Y6TaNbO14 [C2/m, monoclinic] was studied in HSE06 hybrid DFT (remark: doubtful: it includes the strain energy of another functional's geometry), where its enthalpy of mixing ΔH_mix from the Cmcm end members Y3TaO7 and Y3NbO7 equals 0.006 meV/atom.